Computed values

* GaInLaY (P4mm, no. 99): r2SCAN meta-GGA ΔEf -0.64 eV atom⁻¹
* Hf2O8TiZr (Cmmm, no. 65): DFT (PBEsol) ΔEf -3.46 eV atom⁻¹
* Cd2PbSSeTe (I4mm): PET-MAD-S 1.6 (machine-learned potential) lowest zone-center optical phonon frequency (negative if imaginary) 28.29 cm⁻¹
* GaLuNa2S4 (I-4, no. 82), on the lattice of LuAg2GaS4: HSE06 hybrid DFT average nearest-neighbor distance ⟨dNN⟩ 2.381 angstrom, Na-site bond length averaged over the 4 nearest neighbours 2.630 angstrom
* SrCaSn4Se6 (C2/m): optB86b-vdW orientationally averaged effective hole mass (harmonic average) 0.149 m_0, mixing energy relative to CaSn2Se3 and SrSn2Se3 in the Immm structure -0.686 meV/atom
* ordered Zr0.5Ti0.5S3 (Pm, no. 6): SCAN+rVV10 ΔEf -1.34 eV atom⁻¹
* BiIn2S2Sb (Cm, no. 8): HSE06+D3(BJ) calculated bandgap 1.15 eV
* ordered Mg0.625Hg0.375S (P3m1, no. 156): DFT (PBEsol) orientationally averaged effective hole mass (harmonic average) 0.347 m_0